{"compound": "geikielite (TiMgO₃)", "space_group": "R3̄", "system": "(101̄7) facet", "method": "r²SCAN", "surface formation energy [J/m^2]": 1.19}
{"compound": "BeCdS₂", "space_group": "Pna2₁", "system": "(320) facet", "method": "r2SCAN+rVV10", "surface formation energy [J/m^2]": 0.63}